Calculated properties

The reaction O-GaMe2* + MeNH2 → O-GaMe(NHMe)* + CH4 (co-reactant's ligand exchange; following O-H* + GaMe3 → O-GaMe2* + CH4; the grafted Ga is bonded to one O and one OH of the surface) on SiO2(101) (α-cristobalite, 4.9 single silanols/nm²) (1.63 nm² cell) was studied in HSE06-D3(BJ)//r2SCAN+rVV10, where its E_LUMO of the reacted slab vs. vacuum (any gas-phase product removed) equals -1.13 eV.

Within HSE06-D3(BJ)//r2SCAN+rVV10, the reaction N-H* + InEt3 → N-InEt2* + C2H6 (first ligand exchange) on β-Si3N4(0001) terminated with 6.0 NH2 and 6.0 NH groups per nm² (1.50 nm² cell) is found to have an E_LUMO of the reacted slab vs. vacuum (any gas-phase product removed) of -0.97 eV.

Within r2SCAN+rVV10, the etch step (*Si)SiI3 + HF(g) → *SiH + SiI3F(g) (HF breaking the last Si-Si back bond) on H/Si(111) at a coverage of one H on every top-layer Si atom (1.15 nm² cell) (remark: its k-points omit Γ, so the gap may be too wide) is found to have a slab LUMO energy vs. vacuum after reaction, with any gas-phase product removed of -3.62 eV.